First-principles data

hybrid DFT (HSE06) gives N on O's site next to a vacancy of Al in θ-Al2O3 in C2/m (charge +1, spin 1/2, on the Al site with 4 O at a mean 1.77 Å and the O site with 3 Al at a mean 1.83 Å, about C1 symmetry, nucleus: Al with 6 O at 1.83 to 2.07 Å, 3.12 Å from the atom with the most spin) (remark: the isotropic part lacks core polarization) an isotropic component of the aluminum-27 hyperfine interaction of 15.9 MHz and a ²⁷Al anisotropic hyperfine constant b (A∥ = a + 2b) of 2.45 MHz. r2SCAN on HSE06 geometries predicts that Al on C's site next to a vacancy of C in C in Fd-3m (charge -1, spin 1, about D3d symmetry, nucleus: Al with 6 C at 2.02 Å, part of the defect, 2.02 Å from the atom with the most spin) (remark: the isotropic part lacks core polarization) has an isotropic component of the aluminum-27 hyperfine interaction of -65.1 MHz and a ²⁷Al anisotropic hyperfine constant b (A∥ = a + 2b) of 1.03 MHz. r2SCAN on HSE06 geometries gives Li_Al–Ge_Al in wurtzite AlN in P6_3mc, No. 186 (charge 0, spin 1/2, about Cs symmetry, nucleus: Al with 4 N at 1.87 to 1.91 Å, 1.89 Å from the atom with the most spin, mean of 2 alike) (remark: the isotropic part lacks core polarization) an isotropic component of the aluminum-27 hyperfine interaction of -25.9 MHz and a ²⁷Al anisotropic hyperfine constant b (A∥ = a + 2b) of 0.72 MHz. DD-PBE0 on HSE06 geometries predicts that Ti_Si–Al_Si in β-Si3N4 (charge 0, spin 1/2, about C1 symmetry, nucleus: Al with 4 N at 1.81 to 1.90 Å, part of the defect, 1.9 Å from the atom with the most spin) (remark: the isotropic part lacks core polarization) has an isotropic component of the aluminum-27 hyperfine interaction of -19.5 MHz and a ²⁷Al anisotropic hyperfine constant b (A∥ = a + 2b) of 0.46 MHz. DD-PBE0 on HSE06 geometries predicts that Al on Zr's site next to W on Hf's site in HfZrO4 in Pc (polar orthorhombic phase, Hf and Zr in alternate (001) planes, charge -2, spin 3/2, about C1 symmetry, nucleus: Al with 6 O at 1.87 to 2.08 Å, part of the defect, 3.62 Å from the atom with the most spin) (remark: the isotropic part lacks core polarization) has an isotropic component of the aluminum-27 hyperfine interaction of 12.6 MHz and a ²⁷Al anisotropic hyperfine constant b (A∥ = a + 2b) of 0.83 MHz. r2SCAN on HSE06 geometries gives Va_O–Al_Zr in m-ZrO2 (charge 0, spin 1/2, on the O site with 3 Zr at a mean 2.09 Å, about C1 symmetry, nucleus: Al with 5 O at 1.84 to 2.02 Å, part of the defect, 4.39 Å from the atom with the most spin) (remark: the isotropic part lacks core polarization) an isotropic component of the aluminum-27 hyperfine interaction of 24.4 MHz and a ²⁷Al anisotropic hyperfine constant b (A∥ = a + 2b) of 1.70 MHz. hybrid DFT (HSE06) predicts that Al on Ge's site next to Al on Ge's site in rutile GeO2 in P42/mnm (charge -1, spin 1/2, about Cs symmetry, nucleus: Al with 6 O at 1.84 to 1.97 Å, part of the defect, 1.97 Å from the atom with the most spin) (remark: the isotropic part lacks core polarization) has an isotropic component of the aluminum-27 hyperfine interaction of -15.0 MHz and a ²⁷Al anisotropic hyperfine constant b (A∥ = a + 2b) of 0.95 MHz. r2SCAN on HSE06 geometries predicts that an Al_Y center in bixbyite Y2O3 (charge -1, spin 1/2, on the Y site with 6 O at a mean 2.28 Å, about C1 symmetry, nucleus: Al with 4 O at 1.85 to 1.89 Å, part of the defect, 3.64 Å from the atom with the most spin) (remark: the isotropic part lacks core polarization) has an isotropic component of the aluminum-27 hyperfine interaction of 19.9 MHz and a ²⁷Al anisotropic hyperfine constant b (A∥ = a + 2b) of 0.54 MHz.